We ran PBE on neutral antisite Ge on the Si sublattice (GeSi) (next to 2 Ge, 2 Si and 8 Ti) in ordered TiSi₀.₇₅Ge₀.₂₅ [P2/m] (supercell size: 32 atoms) and found that its density of states within about 0.4 eV of the Fermi level is 0.645 states/eV per atom.

We ran LDA on substitutional Fe on the Ni site (FeNi) in NiSi₂ [Fm-3m] (site fraction 1/8) and found that its density of states within about 0.4 eV of the Fermi level is 0.217 states/eV per atom.